crystal  space group  system  functional  remark  result
trigonal zirconium disulfide (ZrS2)  P-3m1, No. 164  -1.5% (0001) biaxial strain  PBE+D3(BJ)  -  reciprocal of the direction-averaged inverse hole effective mass 0.596 mₑ; strain-induced change in total energy 5.241 meV atom⁻¹; mean in-plane normal stress in the tension-positive convention -2.549 GPa
rhombohedral ScBiAl2O6  R32, No. 155  -  DFT (PBEsol)  -  reciprocal of the direction-averaged inverse hole effective mass 1.202 mₑ
hexagonal RbVBr3  P63/mmc, No. 194  -  r2SCAN meta-GGA  doubtful  reciprocal of the direction-averaged inverse hole effective mass 3.445 mₑ
trigonal ordered In0.5Al0.5P  P3m1, No. 156  -  optB88-vdW  -  reciprocal of the direction-averaged inverse hole effective mass 0.284 mₑ
tetragonal In2GaP3  I-4m2, No. 119  biaxially strained by -3% in the (110) plane, cell otherwise fixed  DFT (PBEsol)  -  reciprocal of the direction-averaged inverse hole effective mass 0.175 mₑ; strain-induced change in total energy 23.14 meV atom⁻¹; mean in-plane normal stress in the tension-positive convention -5.523 GPa
trigonal YAlN2  P3m1, No. 156  -  DFT (PBEsol)  doubtful  reciprocal of the direction-averaged inverse hole effective mass 1.903 mₑ
tetragonal HfGeSi2O8  I-4m2, No. 119  -  DFT-LDA  -  reciprocal of the direction-averaged inverse hole effective mass 2.004 mₑ
YInO3  R3c  -  DFT-LDA  -  reciprocal of the direction-averaged inverse hole effective mass 2.005 mₑ